* HF adsorbed on bare NiAl(110), coverage 1.08 per nm², intact: r2SCAN+rVV10 distortion energy of the surface on adsorption 0.02 eV, deformation energy of the adsorbate 0.03 eV, interaction term of the adsorption energy, with adsorbate and surface in their deformed geometries -0.32 eV, ΔE_c,nl on adsorption (nonlocal dispersion term) -0.08 eV, ΔE_ZPE on adsorption 0.03 eV, highest harmonic wavenumber of the adsorbate 3436 cm⁻¹
* Cl2 on the hydroxylated (0001) surface of hexagonal La2O3 carrying 10.0 OH groups per nm², non-dissociative adsorption, θ = 0.83 nm⁻²: r2SCAN+rVV10 (remark: one of several forms of this termination; the surface is metastable, as it has a lower form; at best metastable, as a reacted form is lower in r2SCAN+rVV10; a bond of the surface opens) distortion energy of the surface on adsorption 0.55 eV, deformation energy of the adsorbate 0.49 eV, interaction term of the adsorption energy, with adsorbate and surface in their deformed geometries -1.91 eV, ΔE_c,nl on adsorption (nonlocal dispersion term) -0.18 eV, ΔE_ZPE on adsorption 0.03 eV, highest harmonic wavenumber of the adsorbate 313 cm⁻¹
* SF6 adsorbed on single-layer MoS2 without a substrate, non-dissociative adsorption, θ = 0.72 nm⁻²: r2SCAN+rVV10 distortion energy of the surface on adsorption 0.00 eV, deformation energy of the adsorbate 0.00 eV, interaction term of the adsorption energy, with adsorbate and surface in their deformed geometries -0.22 eV, ΔE_c,nl on adsorption (nonlocal dispersion term) -0.18 eV
* Si2Cl6(ads) on surface-fluorinated wurtzite-structure ZnO(10-10) with 11.9 F per 100 Å², non-dissociative adsorption, θ = 0.75 nm⁻²: r2SCAN+rVV10 (remark: the surface is metastable, as it has a lower form; at best metastable, as a reacted form is lower in r2SCAN+rVV10) distortion energy of the surface on adsorption 0.03 eV, deformation energy of the adsorbate 0.11 eV, interaction term of the adsorption energy, with adsorbate and surface in their deformed geometries -0.87 eV, ΔE_c,nl on adsorption (nonlocal dispersion term) -0.50 eV
* C2H4 on am-HfO2 with a surface OH concentration of 6.7×10¹⁴ cm⁻², non-dissociative adsorption, θ = 0.84 nm⁻²: r2SCAN+rVV10 (remark: one small patch, and a learned potential made the glass) distortion energy of the surface on adsorption 0.06 eV, deformation energy of the adsorbate 0.00 eV, interaction term of the adsorption energy, with adsorbate and surface in their deformed geometries -0.56 eV, ΔE_c,nl on adsorption (nonlocal dispersion term) -0.25 eV, ΔE_ZPE on adsorption 0.04 eV, highest harmonic wavenumber of the adsorbate 3225 cm⁻¹
* SiH3(NEt2) adsorbed on bare NiSi(010), in the setting Pnma, whose b is the shortest axis, non-dissociative adsorption, θ = 0.89 nm⁻²: r2SCAN+rVV10 (remark: the thin slab distorts; the surface is metastable, as it has a lower form) distortion energy of the surface on adsorption 0.48 eV, deformation energy of the adsorbate 1.95 eV, interaction term of the adsorption energy, with adsorbate and surface in their deformed geometries -4.77 eV, ΔE_c,nl on adsorption (nonlocal dispersion term) -0.64 eV
* acetic acid adsorbed on bare β-Ga2O3(010), coverage 0.73 per nm², intact: r2SCAN+rVV10 (remark: the surface is metastable, as it has a lower form; at best metastable, as a reacted form is lower in r2SCAN+rVV10; a bond of the surface opens) distortion energy of the surface on adsorption 2.13 eV, deformation energy of the adsorbate 2.34 eV, interaction term of the adsorption energy, with adsorbate and surface in their deformed geometries -6.62 eV, ΔE_c,nl on adsorption (nonlocal dispersion term) -0.30 eV
* NbCl5 on Ru(0001) with every fcc hollow filled by H, non-dissociative adsorption, θ = 0.99 nm⁻²: r2SCAN+rVV10 distortion energy of the surface on adsorption 0.00 eV, deformation energy of the adsorbate 0.09 eV, interaction term of the adsorption energy, with adsorbate and surface in their deformed geometries -0.71 eV, ΔE_c,nl on adsorption (nonlocal dispersion term) -0.54 eV, ΔE_ZPE on adsorption 0.01 eV, highest harmonic wavenumber of the adsorbate 445 cm⁻¹